| crystal | space group | functional | result |
|---|---|---|---|
| (1 0 1) CuScSe2 surface | Pnma, no. 62 | r2SCAN+rVV10 | γ_surf 0.59 J/m² |
| HfTi3N | Pm-3m, no. 221 | r²SCAN | bulk modulus B_0 160 GPa |